DFT results

- Au1 Ir2 La4 (Pnma): r²SCAN states at the Fermi level per eV per atom of its element (La 5d) 0.67, states at the Fermi level per eV per atom of its element (La 4f) 0.072, states at the Fermi level per eV per atom of its element (Ir 5d) 0.11, states at the Fermi level per eV per atom of its element (Au 5d) 0.034
- Ba1 In3 Mg1 (I4mm): r²SCAN volume 30 Å³ per atom
- In1 S6 Ta3 (P63/mcm): r²SCAN interband ε2 (0.5 eV) 3.3, interband ε2 (0.75 eV) 6.0, interband ε2 (1 eV) 2.1, interband ε2 (1.25 eV) 0.83, interband ε2 (1.5 eV) 0.49, interband ε2 (2 eV) 1.2
- Bi4 Ir1 (R-3m): r²SCAN+rVV10 mean Bader basin volume (Ir) 22.2 Å³, mean Bader basin volume (Bi) 34.0 Å³